Calculated properties

When the (N_Si–C_Si) defect complex in silicon (Si) (charge 0, spin 1/2, about C3v symmetry, nucleus: Si with 4 Si at 2.35 to 2.36 Å, 6.14 Å from the atom with the most spin, mean of 3 alike) is calculated with DD-PBE0 on HSE06 geometries (remark: sensitive to the k-mesh; the isotropic part lacks core polarization), the isotropic ²⁹Si hyperfine coupling a is -3.95 MHz and the axial ²⁹Si hyperfine coupling b (A∥ = a + 2b) is -1.45 MHz.